Simulation summary

At the PET-OMAD-S (machine-learned potential) level, RuPdZnGa (Pmmm) shows a bulk modulus of 177 GPa.
According to PET-OMat-S (machine-learned potential), the Nb-Mo-Al compound NbMoAl₁₀ (P312, no. 149) has a bulk modulus of 110 GPa.
At the PBEsol level, Mg4SSe2Te (C2/m) shows a bulk modulus of 61 GPa.
At the SevenNet-l3i5 (machine-learned potential) level, the Y-Zr-Li compound YZrLi₂ (Fm-3m, no. 225) shows a bulk modulus of 40 GPa.
At the PBEsol level, In2AuSn2 (P3m1) shows a bulk modulus of 57 GPa.
At the MACE-MPA-0 (machine-learned potential) level, the Zr-Pt-Pd-Au compound ZrPtPdAu (Pmmm, no. 47) (remark: doubtful: the cell is unstable against strain in DFT) shows a bulk modulus of 187 GPa.
At the MACE-MPA-0 (machine-learned potential) level, LaN₂ (lanthanum nitride) (I4/mmm, no. 139) (remark: doubtful: the cell is unstable against strain in DFT) shows a bulk modulus of 105 GPa.
According to MACE-MPA-0 (machine-learned potential), MgYCuAsP (Cm) has a bulk modulus of 65 GPa.
At the PET-MAD-S 1.6 (machine-learned potential) level, InGa₂AlN₂As₂ (Pm, no. 6) shows a bulk modulus of 98 GPa.
According to PBEsol, the Ti-Nb-Pd compound TiNbPd₄ (Pmmm, no. 47) has a bulk modulus of 205 GPa.
At the HSE06 level, the Sc-Ag-Zn compound ScAg₂Zn (Fm-3m, no. 225) shows a bulk modulus of 89 GPa.
According to PET-OMAD-S (machine-learned potential), the Hf-Pd-Cu-In compound HfPdCuIn (F-43m, no. 216) has a bulk modulus of 138 GPa.
According to PBEsol, the Mo-Rh-Ga compound MoRh₆Ga (P4/mmm, no. 123) has a bulk modulus of 274 GPa.
According to PET-OMat-S (machine-learned potential), Li7O2I3 (I4/mmm) has a bulk modulus of 19 GPa.
At the HISS level, Ta2TiSi3C6 (P3m1) shows a bulk modulus of 222 GPa.
At the LDA level, AuGaS₂ (gold gallium sulfide) (R-3m, no. 166) shows a bulk modulus of 90 GPa.